Q: What does HSE06-D3//r2SCAN+rVV10 give for AlCl3 adsorbed on Si(111), with one F on each top Si atom (coverage 0.87 per nm², intact) (remark: not checked against measurements; an idealized termination; counts from the monomer, though the vapour can be largely dimers)?
A: The Ead (negative values indicate attraction to the surface) is -0.64 eV.

Task: estimate the rev-vdW-DF2//r2SCAN+rVV10 result for BF3 on amorphous Si3N4 bearing NH2 and NH at 4.3 and 4.3 per nm², respectively (non-dissociative adsorption, θ = 0.86 nm⁻²) (remark: not checked against measurements; one small patch, and a learned potential made the glass; the surface is metastable, as it has a lower form).
Answer: Ead (negative values indicate attraction to the surface) -1.52 eV

Task: estimate the RPBE-D3//r2SCAN+rVV10 result for HCl on amorphous SiO2 with 4.1 OH/nm² (non-dissociative adsorption, θ = 0.69 nm⁻²) (remark: the same calculation in r2SCAN+rVV10 missed its lab check; one small patch, and a learned potential made the glass; the surface is metastable, as it has a lower form).
Answer: Ead (negative values indicate attraction to the surface) -0.44 eV

Task: estimate the HSE06-D3//r2SCAN+rVV10 result for TiCl4 adsorbed on hydroxylated α-Al2O3(0001), with 5.1 terminal OH and 5.1 bridging OH per nm² (non-dissociative adsorption, θ = 0.73 nm⁻²) (remark: not checked against measurements).
Answer: Ead (negative values indicate attraction to the surface) -1.20 eV

Task: estimate the rev-vdW-DF2 result for the Hacac/Mo(110) adsorption system (Hacac: acetylacetone (enol)) (remark: this method missed its lab check).
Answer: adsorption energy, with more negative values meaning stronger binding -2.56 eV and E_form (ref. CH4(g), H2O(g), H2(g)) 2.74 eV

Task: estimate the optB88-vdW//rev-vdW-DF2 result for Ir(CH2CHCH2)(CO)3 adsorbed on Ir(111) (remark: the same calculation in rev-vdW-DF2 missed its lab check; a bond is so stretched that an adsorbate may be little more than its pieces; a ligand is bound by another atom than usual; some starts fell apart, so it may be short-lived).
Answer: adsorption energy, with more negative values meaning stronger binding -3.78 eV and formation energy referenced to solid Ir and gas-phase CH4, H2O and H2 5.60 eV

Q: What does r2SCAN+rVV10//rev-vdW-DF2 give for Ru(CH2CHCHCH2)(PhEt) adsorbed on Ru(0001) precovered with 1.3 PhEt per nm² (1.59 nm² cell, PhEt: ethylbenzene) (remark: the same calculation in rev-vdW-DF2 missed its lab check on clean surfaces)?
A: The adsorption energy, with more negative values meaning stronger binding is -3.02 eV and the change in adsorption energy relative to the clean surface (positive = weaker binding) is 0.89 eV.

Task: estimate the r2SCAN+rVV10//rev-vdW-DF2 result for CH2CCHCCH(ads) on RuAl(100) with Al termination (remark: the same calculation in rev-vdW-DF2 missed its lab check).
Answer: adsorption energy, with more negative values meaning stronger binding -3.26 eV and formation energy w.r.t. CH4(g) + H2(g) 7.08 eV